We ran PBEsol on the lanthanum lutetium scandium oxide LaLu$_{5}$Sc$_{2}$O$_{12}$ (Cm, no. 8) and found that its E$_{f}$ is -3.56 eV per atom.

When the Mo-W-Re compound MoW$_{2}$Re (Ama2, no. 40) is calculated with SevenNet-0 (machine-learned potential), the E$_{f}$ is -0.13 eV per atom.

We ran PET-MAD-S 1.6 (machine-learned potential) on the Cd-In compound CdIn (Cmmm, no. 65) and found that its E$_{f}$ is 0.02 eV per atom.

When VW3Si8 (Immm) is calculated with rev-vdW-DF2 (remark: doubtful: it includes the strain energy of another functional's geometry), the E$_{f}$ is -0.34 eV per atom.

When N$_{4}$NbO$_{4}$Ta$_{3}$ (Cm, no. 8) is calculated with revTPSS (remark: doubtful: it includes the strain energy of another functional's geometry), the E$_{f}$ is -1.78 eV per atom.

We ran r2SCAN+D3(BJ) on ordered Sb$_{2}$Se$_{0.5}$Te$_{2.5}$ (P2/m, no. 10) and found that its E$_{f}$ is -0.16 eV per atom.

When GeNa$_{2}$S$_{3}$ (Cmc2$_{1}$, no. 36) is calculated with MACE-MPA-0 (machine-learned potential), the E$_{f}$ is -0.84 eV per atom.

When HfSe$_{3}$TeZr (Pm, no. 6) is calculated with LDA, the E$_{f}$ is -1.26 eV per atom.

When Pb3Sn (C2/m) is calculated with PW91 (remark: doubtful: it includes the strain energy of another functional's geometry), the E$_{f}$ is 0.04 eV per atom.

When the hafnium nitride Hf$_{4}$N$_{3}$ (I4/mmm, no. 139) is calculated with PBEsol (remark: doubtful: it includes the strain energy of another functional's geometry), the E$_{f}$ is -1.85 eV per atom.

We ran rVV10 on the Ti-Pd-Pt-Sn compound Ti$_{4}$PdPt$_{3}$Sn$_{4}$ (P-43m, no. 215) (remark: doubtful: it includes the strain energy of another functional's geometry) and found that its E$_{f}$ is -0.68 eV per atom.

When AgGe$_{2}$Na$_{3}$S$_{6}$ (P1, no. 1) is calculated with rSCAN (remark: doubtful: it includes the strain energy of another functional's geometry), the E$_{f}$ is -0.81 eV per atom.

We ran MACE-MPA-0+D3(BJ) (machine-learned potential) on In4HfGeSi2O14 (Cm) and found that its E$_{f}$ is -2.36 eV per atom.

When AsGaInSb (R3m, no. 160) is calculated with PET-MAD-S 1.6 (machine-learned potential), the E$_{f}$ is -0.32 eV per atom.

When Cs2AgInClF5 (I4mm) is calculated with PET-MAD-S 1.6 (machine-learned potential), the E$_{f}$ is -2.46 eV per atom.

We ran PBEsol on Ti3Fe5 (Im-3m) and found that its E$_{f}$ is -0.31 eV per atom.